Q: What does vdW-DF3-opt2 give for the (010) surface of Y3Cu4Zn2 (space group C2/m) (8.5 Å film)?
A: The N(E) within ~0.2 eV of E$_F$ is 0.707 states/eV per atom.

Q: What does DFT (PBEsol) give for neutral interstitial fluorine in tin monotelluride (space group P$\bar{3}$m1, no. 164) (supercell of 36 atoms)?
A: The N(E) within ~0.4 eV of E$_F$ is 0.212 states/eV per atom.

Q: What does HSE06 hybrid DFT give for bismuth substituting for phosphorus in Ag$_3$PSe$_4$ (space group Pmn2$_1$, no. 31) (1 out of 4) (remark: doubtful: it includes the strain energy of another functional's geometry)?
A: The substitutional energy is 0.77 eV.

Task: estimate the HISS result for EuI2 (space group P21/c).
Answer: calculated E$_g$ 3.91 eV

Task: estimate the HSE06 hybrid DFT result for neutral tantalum on the niobium site (site 2 of 6) in ordered Ta$_{0.25}$Nb$_{0.75}$As$_{0.125}$P$_{0.875}$ (space group Pm, no. 6) (32-atom host supercell, chemical potentials taken from the elemental phases) (remark: doubtful: it includes the strain energy of another functional's geometry).
Answer: defect formation energy 0.17 eV

Task: estimate the HSE06 hybrid DFT result for a neutral missing phosphorus atom (site 1 of 4) in In$_6$NP$_4$As (space group P3m1, no. 156) (supercell of 36 atoms) (remark: doubtful).
Answer: net spin magnetization integrated over the cell 0.500 μ_B and largest local spin magnetic moment μ$_{spin}$ 0.063 μ_B

Q: What does PBEsol+D3(BJ) give for a neutral missing antimony atom (4-fold site) in RbMg$_4$Sb$_3$ (space group P4/mmm, no. 123) (32-atom host supercell, chemical potentials taken from the elemental phases) (remark: doubtful: it includes the strain energy of another functional's geometry)?
A: The defect formation energy is 2.81 eV.

Task: estimate the DFT-LDA result for tin substituting for titanium in 1T-titanium(IV) sulfide (space group P$\bar{3}$m1, no. 164) (1 out of 9) (remark: doubtful: it includes the strain energy of another functional's geometry).
Answer: substitutional energy 3.99 eV